Ruddlesden-Popper Ca3Zr2O7, stress-free, space group Cmc21, the ideal Ruddlesden-Popper cell's axes a ≤ b | GGA-PBEsol (remark: not checked against measurements) | mean polar displacement of Zr along a: 0.045 Å | mean polar displacement of Zr along b: 0.045 Å | mean polar displacement of Zr along c: 0.000 Å | ionic polarization from formal charges: 15.6 μC/cm²
perovskite modification of CdZrO₃, R3c phase, no external stress, a ≤ b ≤ c in pseudocubic notation | r²SCAN+rVV10 (remark: not checked against measurements) | mean polar displacement of Zr along a: 0.105 Å | mean polar displacement of Zr along b: 0.105 Å | mean polar displacement of Zr along c: 0.105 Å | ionic polarization from formal charges: 44.4 μC/cm²
perovskite SrZrO3 with 4 Ba for Sr in 8 formula units, one quasi-random cell, stress-free, space group Pmm2, pseudocubic axes a ≤ b ≤ c | GGA-PBEsol (remark: not checked against measurements; includes local shifts around the defects) | mean polar displacement of Zr along a: 0.000 Å | mean polar displacement of Zr along b: 0.000 Å | mean polar displacement of Zr along c: 0.001 Å | ionic polarization from formal charges: 0.2 μC/cm²